a free-standing ZrO2 slab (parent phase: polar orthorhombic Pca21, orientation: (111), cation layers: 5) (polar c axis, bare surfaces) was studied in r2SCAN+rVV10 (remark: not checked against measurements), where its energy of the crystal that it was cut from relative to the bulk monoclinic (P21/c) phase equals 34.8 meV per cation and its vacuum level at the polarization's positive face minus that at its negative face equals -1.44 eV.

a slab model of the tetragonal HfO2 (112) surface (P42/nmc, free-standing, 8 cation layers) (indices referred to a 3.6 × 3.6 × 5.2 Å cell, 1 × (2 N substituting for 3 O) per 36 Å² surface cell on each side) was studied in HSE06 on r2SCAN+rVV10 geometries (remark: not checked against measurements), where its energy of the crystal that it was cut from relative to the bulk monoclinic (P21/c) phase equals 154.7 meV per cation.